Calculated properties

Crystal	Space group	Case	Theory	Magnetization M [μB per atom]
Co3Ni2Cu2	R3m	at 9 GPa	DFT-r2SCAN	0.95